First-principles data

compound; space group; theory; mean electron mass [electron masses]
Br6Li2RbSb; R-3; HISS+SOC; 0.99
Ag2C2N2STe; Pmn21; DFT-PBEsol; 0.50
AsGa5Sb2Se3; Pmm2; DFT-r2SCAN; 0.19
CdS5Zn4; Imm2; SOGGA; 0.15